DFT results

Task: estimate the HSE06 hybrid DFT result for palladium platinum selenide (PdPtSe2) in P42/m, tetragonal.
Answer: theoretical Eg 0.56 eV

Q: What does HSE06 hybrid DFT give for Na2PdTeS in Cm?
A: The theoretical minimum vertical gap between the valence and conduction bands is 1.98 eV.

Task: estimate the r²SCAN+rVV10 result for intermetallic IrBe2 in Cmcm, orthorhombic.
Answer: theoretical density 11.64 g/cm3, E_hull (compound itself excluded from the hull) -58 meV/atom, cohesive energy (E_coh) 5.71 eV atom⁻¹ and N(EF) 0.18 per eV per atom

Q: What does r2SCAN meta-GGA give for magnesium beryllium sulfide (MgBe2S3) in Cmc21, orthorhombic (temperature: 300)?
A: The κph ∥ c (300 K, BTE, r2SCAN) is 26.42 W m⁻¹ K⁻¹.